KZnP (potassium zinc phosphide) (P6_3/mmc) / PBEsol, with HSE06's band energies / weighted electron mobility, the mobility times the density-of-states mass to the power 3/2: 38 cm²/(V s) / electron mobility along c, where the crystal is tetragonal, trigonal or hexagonal: 250 cm²/(V s) / valley factor of the electrons: 0.90
chalcopyrite-type CuPN2 / PBEsol, with HSE06's band energies / weighted electron mobility, the mobility times the density-of-states mass to the power 3/2: 170 cm²/(V s) / weighted hole mobility, the mobility times the density-of-states mass to the power 3/2: 220 cm²/(V s) / hole mobility in the basal plane, where the crystal is tetragonal, trigonal or hexagonal: 17 cm²/(V s) / electron mobility along c, where the crystal is tetragonal, trigonal or hexagonal: 620 cm²/(V s) / ambipolar mobility: 29.4 cm²/(V s)